r2SCAN+U predicts that MgNi(TeO3)2 in C2/c (remark: has imaginary modes; without LO-TO splitting) has a highest zone-center phonon of 749 cm⁻¹.

r2SCAN+rVV10 gives SrS3 in Aea2, #41 (remark: without LO-TO splitting) a highest zone-center phonon of 480 cm⁻¹.

r²SCAN predicts that Y5Ir3 in P63/mcm (remark: has imaginary modes; without LO-TO splitting) has a highest zone-center phonon of 232 cm⁻¹.

r²SCAN predicts that BaGaGeH in P3m1, #156 (remark: without LO-TO splitting) has a highest zone-center phonon of 1207 cm⁻¹.

r²SCAN predicts that Cu2ZnF8 in P2_1/c, #14 (remark: without LO-TO splitting) has a highest zone-center phonon of 698 cm⁻¹.

r²SCAN gives CuRhS2 in R-3m, #166 (remark: has imaginary modes; without LO-TO splitting) a highest zone-center phonon of 434 cm⁻¹.

r²SCAN gives CaAg2SnF8 in P2/m, #10 (remark: has imaginary modes; without LO-TO splitting) a highest zone-center phonon of 550 cm⁻¹.

r²SCAN predicts that Ca2PtGe3 in P6/mmm, #191 (remark: without LO-TO splitting) has a highest zone-center phonon of 260 cm⁻¹.